Calculated properties

r²SCAN run on Nb2Pd4Pt intermetallic (space group C2/m) finished: 4d-projected electron count per Nb site in the occupied bands = 4.0, DOS-weighted average of E − EF over occupied Nb 4d states = -3.05 eV, 4d-projected electron count per Pd site in the occupied bands = 9.2, DOS-weighted average of E − EF over occupied Pd 4d states = -3.58 eV, 5d-projected electron count per Pt site in the occupied bands = 8.9, DOS-weighted average of E − EF over occupied Pt 5d states = -3.94 eV